DFT results

Within r2SCAN with HSE06 band edges, the point defect V_Sn in chalcopyrite ZnSnN₂ (in equilibrium with the host's decomposition products) (remark: further charges may be stable) is found to have a defect formation energy at the valence band maximum (q = +2) of 3.21 eV and a defect formation energy at the valence band maximum (q = +1) of 4.35 eV.